Computed values

Within GGA-PBEsol, Zn diffusion in bulk Cu (remark: the same calculation in r2SCAN missed its lab check) is found to have a migration barrier of the pair of substitutional Zn and a vacancy on Cu sites of 0.83 eV.